We ran r2SCAN+rVV10 on r2SCAN geometries on interstitial Na in amorphous GeSe (midgap Fermi level) (remark: not checked against measurements; a learned potential made the glass) and found that its most stable charge state is 1 e.